First-principles data

Within DFT-r2SCAN, neutral lithium at an interstitial site in Ge3Sn in P-4m2 (32-atom cell) is found to have an electronic DOS in a window of about ±0.4 eV centered on the Fermi energy of 0.169 states/eV per atom.

Within DFT-PBE, the (010) surface of GeSi2N4 in P21/m (7.5 Å film) is found to have a surface formation energy of 2.39 J/m2.